Task: estimate the r2SCAN result for hexagonal Ga1 Si2 Y6 in P-62m, hexagonal.
Answer: density 4.71 g/cm3, energy above the lowest-energy combination of other phases 32 meV/atom, cohesive energy (E_coh) 4.71 eV atom⁻¹ and DOS(E_F) 0.44 per eV per atom

Q: What does r2SCAN+U give for CsFeF3 in C2/c?
A: The density is 5.00 g/cm3 and the energy above the lowest-energy combination of other phases is -18 meV/atom.

Task: estimate the r2SCAN result for OsIr3 in Pm-3m.
Answer: density 22.52 g/cm3, energy above the lowest-energy combination of other phases 45 meV/atom, cohesive energy (E_coh) 7.30 eV atom⁻¹ and DOS(E_F) 0.80 per eV per atom

Q: What does r2SCAN give for GdTeCl in Pmmn?
A: The density is 5.03 g/cm3, the energy above the lowest-energy combination of other phases is 31 meV/atom and the cohesive energy (E_coh) is 4.57 eV atom⁻¹.

Task: estimate the r2SCAN result for Mg2MnPd6 in P42/mnm.
Answer: density 9.04 g/cm3, energy above the lowest-energy combination of other phases 20 meV/atom, cohesive energy (E_coh) 3.99 eV atom⁻¹ and DOS(E_F) 0.34 per eV per atom

Q: What does r2SCAN give for trigonal Al1 K1 O4 Ti1 in P31c, trigonal?
A: The density is 2.58 g/cm3, the energy above the lowest-energy combination of other phases is 16 meV/atom and the cohesive energy (E_coh) is 5.98 eV atom⁻¹.

Q: What does r2SCAN give for orthorhombic N4 Sc1 Zr3 in Cmmm, orthorhombic?
A: The density is 6.55 g/cm3, the energy above the lowest-energy combination of other phases is 8 meV/atom, the cohesive energy (E_coh) is 7.05 eV atom⁻¹ and the DOS(E_F) is 0.28 per eV per atom.

Q: What does r2SCAN give for tetragonal Co1 O4 Pr1 Sr1 in I4mm, tetragonal?
A: The density is 6.67 g/cm3 and the energy above the lowest-energy combination of other phases is -25 meV/atom.